Calculated properties

| Formula | Case | Method | Remark | C 1s BE (vs. E_vac of the adsorbate-free surface, one-point calibration to experiment) [eV] |
|---|---|---|---|---|
| hydroxylated α-Al₂O₃(0001) surface with 15.3 bridging OH groups per nm² | C atom (bonded to H and 3 C; one of 3 alike) of intact adsorbed Al(iBu)3, surface coverage 0.73 nm⁻² | PBEsol ΔSCF on r2SCAN+rVV10 geometries | its lab check passed, but had no case like this | 288.78 |
| bare m-HfO₂(1̄11) surface | C atom (bonded to H and 3 F) of intact adsorbed CHF3, surface coverage 0.76 nm⁻² | PBEsol ΔSCF on r2SCAN+rVV10 geometries | its lab check passed, but had no case like this; less sure, as electrons probably drifted into a level that the hole pulls down | 297.65 |
| (101) face of alpha-cristobalite SiO₂ carrying 4.9 hydroxyls per square nanometre as single silanols | C atom (in C5H14OSbSiTe; bonded to 3 H and Si; one of 3 alike) of the adsorbed product of the step O-Sb(OEt)2* + Te(SiMe3)2 → O-Sb(OEt)(Te(SiMe3))* + SiMe3(OEt) (earlier: Sb(OEt)3 binds at O-H and loses OEt as EtOH), surface coverage 0.61 nm⁻² | PBEsol ΔSCF on r2SCAN+rVV10 geometries | its lab check passed, but had no case like this; the product may have lower forms; less sure, as electrons probably drifted into a level that the hole pulls down | 289.77 |
| hydroxylated (1̄11) surface of monoclinic ZrO₂ with 4.5 bridging OH groups per nm² | C atom (bonded to 3 H and S) of intact adsorbed MeSH, surface coverage 0.75 nm⁻² | PBEsol ΔSCF on r2SCAN+rVV10 geometries | its lab check passed, but had no case like this; at best metastable, as a reacted form is lower | 290.46 |
| (0001) face of AlN with three quarters of its outermost aluminum atoms bound to OH and the remainder to H₂O | C atom (in C2H8N, which has no bond to the surface; bonded to 3 H and N; one of 2 alike) of reacted HNMe2 (turned into C2H8N (with H from the slab, with no bond to the surface)), surface coverage 1.00 nm⁻² | HSE06 ΔSCF on r2SCAN+rVV10 geometries | its lab check passed, but had no case like this; the slab has an unscreened polarization field; the surface is metastable, as it has a lower form; the slab's own field lowers the top's lines by roughly 0.55 eV against the substrate's; other products may be lower | 291.79 |
| hydroxylated anatase TiO2(001), with 4.7 terminal OH per nm² | C atom (in C4H11O3Ti; bonded to 2 H, O and C; one of 2 alike) of the adsorbed product of the step O-Ti(OEt)3* + H2O → O-Ti(OH)(OEt)2* + EtOH (earlier: Ti(OEt)4 monomer binds at O-H and loses OEt as EtOH), coverage 0.78 per nm² | HSE06 ΔSCF on r2SCAN+rVV10 geometries | its lab check passed, but had no case like this; the real surface's full reconstruction is left out; the product may have lower forms | 291.59 |